When MgCdZn2Te4 (P3m1) is calculated with HISS, the calculated bandgap is 2.37 eV.
When the (110) surface of IrNiSi (F-43m) (3.8 Å film) is calculated with v2-sregTM, the vacuum work function is 5.22 eV.
When a neutral vacant niobium site (Va_Nb) (6-fold site) in a sheet of Nb2CSSe (35 atoms/cell) is calculated with DFT (LDA) (remark: doubtful), the vacuum work function is 5.58 eV.
When a (100) thin film of In2Sr2O5 (thickness t ≈ 14 Å (ordered-cell indices)) is calculated with HISS, the calculated bandgap is 3.29 eV.
When Zn2KCsSbP (C2/m) is calculated with DFT-r2SCAN (remark: doubtful), the m_e* is 0.47 mₑ.
In the lab, bulk SnCaO3 (perovskite, Pnma) shows an optical gap of 4.44 eV. We ran DFT-HSE06 on the (100) surface plane of orthorhombic SnCaO3 (8.5 Å thin film) and found that its calculated bandgap is 3.20 eV.
When Al substituting for Ni (site 3 of 4) in Fe2CoNi4 (R3m) (6.25% Al) is calculated with DFT-PBEsol, the unit-cell parameter a is 2.466 Å, the cell length c is 42.55 Å, the ⟨d_NN⟩ (dopant site, 12-fold coordination) is 2.482 Å and the change in average atomic volume is 0.766 %.
When cadmium substituting for silver (Cd_Ag) in InAgBa4 (P4/mmm) (1 out of 4) is calculated with DFT-HSE06, the energy of substitution is -0.35 eV.
When chlorine substituting for tellurium (Cl_Te) (5-fold site) in Ge2SbTe4 (P-1) (1 out of 20) is calculated with AM05, the DOS within ~0.4 eV of E_F is 0.335 states/eV per atom.
We ran DFT-PBEsol on Fe substituting for Ga in chalcopyrite AgGaSe2 (I-42d) (25% Fe) (remark: doubtful: the moment doesn't fit the electron count, so bands are partly filled on this k-mesh) and found that its total magnetization of the cell is 4.624 μ_B and its maximum site-projected spin moment is 3.302 μ_B.
We ran r²SCAN+D3(BJ)-ATM on cadmium substituting for mercury (Cd_Hg) in HgCuAgSiSe4 (I-4) (1 out of 4) and found that its energy of substitution is -0.94 eV.
When the (001) surface plane of Sc2YN3 (P4/nmm) (13.8 Å thin film) is calculated with DFT (LDA), the vacuum work function is 2.72 eV.
When Ta4NbIr5 (P4/mmm) is calculated with PET-OMat-S (machine-learned potential), the lowest zone-center optical phonon frequency (negative if imaginary) is 41.72 cm^-1.
We ran DFT-r2SCAN on the (010) surface plane of brannerite-type Ti2UO6 (7.5 Å thin film) (remark: doubtful: it includes the strain energy of another functional's geometry) and found that its surface energy per unit area is 0.99 J/m^2.
We ran DFT-HSE06 on PtY2 (Pnma) and found that its DOS within ~0.4 eV of E_F is 0.762 states/eV per atom.
We ran AM05 on a neutral B interstitial in Ca3Zn (Cmcm) (24-atom cell) and found that its DOS within ~0.4 eV of E_F is 1.013 states/eV per atom.